Calculated properties

GGA-PBEsol gives sigma-5 (310)[001] symmetric tilt grain boundary in fcc Cu with Ru impurity (one segregated atom for every 0.81 nm² of boundary) (remark: the same calculation in r2SCAN missed its lab check) a segregation energy at the preferred site with respect to the substitutional position in bulk Cu (negative = exothermic) of -0.24 eV.